When Cd3Zn2Se2Te3 (space group Imm2) (-2% biaxial strain in the (010) plane) is calculated with HSE06, the calculated Eg is 1.40 eV.

When Ga3PAs2 (space group I-4m2) (+2.4% biaxial strain in the (001) plane, other dimensions held) is calculated with vdW-DF-cx, the E_strain is 12.55 meV/atom and the half-trace of the in-plane stress tensor (compression negative) is 3.502 GPa.

We ran HSE06 on Ru2Al3 (space group I4/mmm) (+2% uniaxial strain along [100]) and found that its mean atomic volume is 13.5 Å³ per atom.

We ran HSE06 on Ag5Se (space group P-62m) (remark: doubtful: it includes the strain energy of another functional's geometry) and found that its E_form is 0.01 eV/atom.

When Ge4SSe2Te (space group P2/m) is calculated with r²SCAN, the mean distance between the germanium site and the 6 closest atoms is 2.833 Å.

When Ti2Pt2InSb (space group I-42d) is calculated with r²SCAN+SOC (remark: doubtful), the electron effective mass m* is 0.75 m₀.

In experiments on La2O3 (P-3m1), the electronic permittivity is 4 (refractive index squared) and the refractive index is 2.03 (at 589 nm, only one index listed). We ran r²SCAN+D3(BJ)-ATM on lanthanum oxide (space group Pnma) and found that its mean clamped-ion dielectric constant is 4.702 and its long-wavelength index of refraction (isotropic average) is 2.168.

When MgBeHg2S4 (space group I-42m) is calculated with r²SCAN, the frequency of the lowest Γ-point optical mode (negative values denote imaginary frequencies) is 41.25 cm^-1.

We ran mBJ on CaSrZnN2 (space group I4mm) and found that its calculated Eg is 1.66 eV.

Experimentally, unstrained LaAlO3 (perovskite, R-3c) has a band gap of 5.6 eV. When rhombohedral LaAlO3 (space group R-3c) (+1.6% uniaxial strain along [0001], other dimensions held) is calculated with HSE06, the calculated Eg is 5.29 eV.

We ran r²SCAN on HfNbAsP (space group P63mc) and found that its theoretical density is 8.744 g/cm3, its average nearest-neighbour interatomic distance is 2.555 Å, its a is 3.686 Å, its length of lattice vector c is 12.18 Å and its mean distance between the niobium site and the 6 closest atoms is 2.605 Å.

In the lab, unstrained MgTe (β, wurtzite, P63mc) shows a static permittivity of 6.1. We ran PBEsol on MgTe (space group F-43m) (+1.6% biaxial strain in the (001) plane) and found that its low-frequency dielectric constant is 8.0.

We ran PBEsol on MgZn4SSe4 (space group R3m) and found that its incompressibility is 63 GPa.

When CaLaIr2 (space group Fm-3m) is calculated with SevenNet-0 (machine-learned potential), the mean atomic volume is 21.7 Å³ per atom.

We ran GW (G0W0 from r²SCAN) on ordered Mg0.75Zn0.25Se (space group R-3m) and found that its calculated Eg is 2.07 eV.

We ran PBEsol on MgCdZn4S6 (space group Pmm2) and found that its electron effective mass m* is 0.18 m₀.